Calculated properties

PBEsol ΔSCF on r²SCAN+rVV10 geometries gives a surface Mo atom (bonded to 2 O and 10 Mo, and to Cl of the adsorbate; 1.1 Å below the adsorbate-free surface's top heavy atom) beside reacted BCl3 (split into BCl2 (on Mo and O) and Cl (on Mo)) on p(2×1)-O/Mo(110) (0.5 ML, threefold hollow) (0.89 nm⁻² coverage) (remark: its lab check passed, but had no case like this; other products may be lower) a core-level Mo 3d5/2 binding energy (from the Fermi level, calibrated to one measured line) of 228.29 eV and a core-level Mo 3d5/2 binding-energy shift (relative to the substrate's own line) of 0.40 eV.
HSE06 ΔSCF on r²SCAN+rVV10 geometries predicts that a Mo atom (in MoO2; bonded to 2 O, and to 3 O of the surface) of the adsorbed product of the step MoO2Cl* → MoO2* + Cl* (earlier: MoO2Cl2 dissociates at its bond to Cl) on bare wurtzite ZnO(10-10) (coverage 0.75 per nm²) (remark: its lab check passed, but had no case like this; its calibration, in a metal, may not carry over; the product may have lower forms; less sure, as electrons probably drifted into a level that the hole pulls down; functionals disagree widely; less sure for a transition metal in a compound) has a core-level Mo 3d5/2 binding energy (from the vacuum level of the adsorbate-free surface, calibrated to one measured line) of 237.73 eV.
r²SCAN ΔSCF on r²SCAN+rVV10 geometries gives a Mo atom (bonded to 6 C) of gaseous hexacarbonylmolybdenum (Mo(CO)6) (one molecule in free space) (remark: its lab check passed, but lacked some of these elements; its calibration, in a metal, may not carry over; less sure for a transition metal in a compound) a core-level Mo 3d5/2 binding energy (from the vacuum level, calibrated to one measured line) of 234.85 eV.
PBEsol ΔSCF on r²SCAN+rVV10 geometries gives a Mo atom (in C5MoO5; bonded to 5 C, and to 4 W of the surface) of reacted Mo(CO)6 (split into C5MoO5 (on W) and CO (on W)) on bare (110)-oriented tungsten surface (0.88 nm⁻² coverage) (remark: its lab check passed, but had no case like this; its calibration, in a metal, may not carry over; other products may be lower; less sure for a transition metal in a compound) a core-level Mo 3d5/2 binding energy (from the Fermi level, calibrated to one measured line) of 227.68 eV.
PBEsol ΔSCF on r²SCAN geometries predicts that a Mo atom (bonded to 2 O at 2.16 to 2.47 Å and 9 Mo at 2.60 to 3.17 Å; in the electrode's outer plane) in a stack of monoclinic HfO2(010) between Mo(110) electrodes with 5.6 more O per nm² (remark: atoms' shifts narrowly missed their lab check; one small model of the interface) has a core-level Mo 3d5/2 binding energy (from the Fermi level, calibrated to one measured line) of 228.14 eV, a core-level Mo 3d binding-energy shift (relative to the mean line inside the electrode) of -0.04 eV, an initial-state part of the Mo 3d shift (relative to the mean line inside the electrode) of 0.14 eV and a final-state (screening) part of the Mo 3d shift (relative to the mean line inside the electrode) of -0.18 eV.
HSE06 ΔSCF on r²SCAN+rVV10 geometries predicts that a Mo atom (bonded to 2 O and 2 Cl, and to N of the surface) of intact adsorbed MoO2Cl2 on bare AlN(10-10) surface (1.08 nm⁻² coverage) (remark: its lab check passed, but had no case like this; partly dissociated, with a bond stretched by over 18%; its calibration, in a metal, may not carry over; at best metastable, as a reacted form is lower; less sure, as electrons probably drifted into a level that the hole pulls down; functionals disagree widely; less sure for a transition metal in a compound) has a core-level Mo 3d5/2 binding energy (from the vacuum level of the adsorbate-free surface, calibrated to one measured line) of 237.71 eV.
r²SCAN ΔSCF on r²SCAN+rVV10 geometries predicts that a Mo atom (in Cl3MoO; bonded to O and 3 Cl, and to O of the surface) of reacted MoOCl4 (split into Cl3MoO (on O) and Cl (on Si)) on amorphous SiO2 with 4.1 F atoms/nm² (0.69 nm⁻² coverage) (remark: its lab check passed, but had no case like this; one small patch, and a learned potential made the glass; the surface is metastable, as it has a lower form; its calibration, in a metal, may not carry over; other products may be lower; less sure, as electrons probably drifted into a level that the hole pulls down; functionals disagree widely; less sure for a transition metal in a compound) has a core-level Mo 3d5/2 binding energy (from the vacuum level of the adsorbate-free surface, calibrated to one measured line) of 239.59 eV.